Computed values

amorphous 4:1:1 indium-gallium-zinc oxide, O atom (bonded to 3 In and 1 Zn; 3.83 Å from the defect) at an O vacancy holding two H (charge +2; as one H on metal and a hydroxyl; the missing O was bonded to 2 In, 1 Ga and 1 Zn; nearest metals In at 1.6 Å, Ga at 2.4 Å, In at 2.5 Å, Zn at 2.8 Å and In at 3.7 Å) by HSE06 on r2SCAN geometries (remark: such values missed their lab check; a learned potential made the glass; the sign means little, as η is near 1) → ¹⁷O quadrupole coupling C_Q (eQV_zz/h) -1.63 MHz
a-InGaZnO4 at a low density of 5.53 g/cm³, O atom (bonded to 2 In and 1 Ga at 1.88 to 2.16 Å), non-defective cell, melt-quench realization 8 by r2SCAN with semicore states (remark: such values missed their lab check; a learned potential made the glass) → ¹⁷O quadrupole coupling C_Q (eQV_zz/h) 6.87 MHz
SiH3(NMe2) adsorbed on bare monoclinic ZrO2(-111), coverage 0.75 per nm², intact by r2SCAN+rVV10 (remark: not checked against measurements) → adsorption energy, defined as E(adsorbate/surface) − E(surface) − E(free adsorbate) -1.72 eV
zinc-blende Ge0.5Si0.5 (F-43m), Li_i, ordered structure, +1 charge state, electron-phonon scattering neglected by r2SCAN + T-matrix and Boltzmann transport (remark: this method missed its lab check on dopants that give free carriers; the real, disordered material conducts heat much less well) → defect concentration for a 10% reduction in lattice thermal conductivity at 300 K 5.2e+19 cm^-3